monoclinic Na<sub>6</sub>LaLuAs<sub>4</sub> (C2/m)
functional: PBEsol+D3(BJ)
remark: doubtful: it includes the strain energy of another functional's geometry
excess enthalpy over a mechanical mixture of P-3m1 Na<sub>3</sub>LaAs<sub>2</sub> and P-3m1 Na<sub>3</sub>LuAs<sub>2</sub>: 11.22 meV per atom